[r2SCAN-L] orthorhombic Cd2HgMg2S4Se (Imm2, no. 44) (remark: doubtful: it includes the strain energy of another functional's geometry): mixing enthalpy with respect to Imm2 Cd3Mg2S4Se and Imm2 Hg3Mg2S4Se = 0.060 meV/atom